compound; theory; remark; activation energy (Ea) relative to the adsorbed reactant state [eV]
MoH(CO)* → Mo(CO)* + H* on Mo(110); r2SCAN+rVV10//rev-vdW-DF2; the same calculation in rev-vdW-DF2 missed its lab check; 0.46